Simulation summary

PBEsol ΔSCF on r²SCAN+rVV10 geometries gives an O atom (in C8H21HfN2O2; bonded to H and C; accepting 2 H bonds from O, donating an H bond to O) of the adsorbed product of the step O-Hf(NEtMe)3* + glycol → O-Hf(NEtMe)2(OCH2CH2OH)* + HNEtMe (earlier: Hf(NEtMe)4 binds at O-H and loses NEtMe as HNEtMe) on α-cristobalite SiO2(101) with 4.9 single silanols per nm² (coverage 0.61 per nm²) (remark: not checked against measurements; the product may have lower forms) a core-level O 1s binding-energy shift (relative to O bonded to H and C in gaseous glycol, the mean over its unlike such atoms) of 0.18 eV.

LDA on r²SCAN geometries gives glide on (110) with slip vector 1/2[1-11] in Nb [#229] (in-plane biaxial strain of +2% (positive = tensile)) (remark: not checked against measurements) an unstable stacking-fault energy, relaxed only along the normal of 787 mJ/m².